Q: What does r2SCAN+rVV10 give for interstitial B at the coincidence interface of Pnma NiSi(010) with two sheets of graphene (most stable interstitial site that displaces no host atom, one solute atom per 1.13 nm², matched at 4:21 surface cells, rotated by 12.6°, graphene strained by 2.4% and 1%) (remark: not checked against measurements; an idealized interface, with no sites tried inside the graphene)?
A: The ΔE_seg (bulk interstitial reference in NiSi, negative = segregation favored) is -1.83 eV.